{"formula": "Sc₅Ge₃", "sg": "P6₃/mcm, No. 193", "xc": "a learned potential, on slabs that it relaxed and DFT didn't", "Wulff-averaged surface energy from slabs optimized by a machine learning interatomic potential without DFT relaxation [J/m²]": 1.68, "relative area of the predominant {hkl} family on the equilibrium crystal shape (ECS), from MLIP-optimized slabs without DFT reoptimization [%]": 27, "flatness of the Wulff construction from slabs optimized with a machine-learned interatomic potential and not with DFT": 1.2, "elongation of the Wulff construction from slabs optimized with a machine learning interatomic potential but not with DFT": 1, "sphericity of the equilibrium crystal shape from slabs relaxed with a machine-learning potential rather than DFT": 0.97}
{"formula": "Sn₂Cu₂Sm", "sg": "P4/nmm, No. 129", "xc": "a learned potential, on slabs that it relaxed and DFT didn't", "Wulff-averaged surface energy from slabs optimized by a machine learning interatomic potential without DFT relaxation [J/m²]": 1.17, "relative area of the predominant {hkl} family on the equilibrium crystal shape (ECS), from MLIP-optimized slabs without DFT reoptimization [%]": 24, "flatness of the Wulff construction from slabs optimized with a machine-learned interatomic potential and not with DFT": 1, "elongation of the Wulff construction from slabs optimized with a machine learning interatomic potential but not with DFT": 1.06, "sphericity of the equilibrium crystal shape from slabs relaxed with a machine-learning potential rather than DFT": 0.98}